Calculated properties

orthorhombic Ba2SrIr (Immm, no. 71); the Boltzmann equation for a metal (r²SCAN, scaled by Ziman's formula, with PBEsol's spin-orbit correction); phonon contribution to the resistivity at 77 K from Ziman's formula with the r2SCAN functional and any spin-orbit coupling (SOC) correction 10.63 μΩ cm
hexagonal Y3Zr2Sb3 (P6_3/mcm, no. 193); the Boltzmann equation for a metal (r²SCAN, scaled by Ziman's formula, with PBEsol's spin-orbit correction); phonon contribution to the resistivity at 77 K from Ziman's formula with the r2SCAN functional and any spin-orbit coupling (SOC) correction 4.91 μΩ cm